Compound & Case & Functional & Remark & Adsorption energy before reaction (negative if bound) [eV] & Reaction energy (from the separated reactants to the product) [eV] & Reaction energy (from the separated reactants to the product, at the best site found) [eV] \\
\hline
(101) face of α-cristobalite SiO$_2$ carrying 4.9 NH$_2$ per nm² & etch step (*O)2Si(OH)2 + H2O(g) → (*O)Si(OH)3 + *OH (H2O breaking the Si-O back bond; once the site has reacted with 1 H2O), in-plane cell area of 1.63 nm² & RPBE//r²SCAN+rVV10 & not checked against measurements; the surface is metastable, as it has a lower form & -0.06 & 0.53 & -0.12 \\